Simulation summary

crystal	system	method	result
gas-phase formation of GeCl3NHN(CH3)2 and HCl from GeCl4 and (CH3)2NNH2 by protonolysis	-	ωB97X-D3(BJ)	Ge-N bond length in the first product (bond formed by the reaction) 1.80 angstrom; Mayer's bond order for the new germanium-nitrogen bond in the first-listed product 1.12; first product's Hirshfeld charge on germanium 0.45 e; distance between the newly bonded H and Cl atoms in the second product 1.28 angstrom; Mayer bond order of the new H-Cl bond in the second product 0.99
fifth transition state in the aqueous cleavage of the Ge-N bond of GeF3-NHGe(OH)3 (a cluster model of the oxidised surface of a nitride of Ge) by H3PO4	3 further explicit waters, etchant at 1 mol/L, associative path; at this point: Ge-N breaks	B3LYP-D4/C-PCM	length of the Ge–N bond to the leaving group 3.161 angstrom; imaginary frequency magnitude 41 cm-1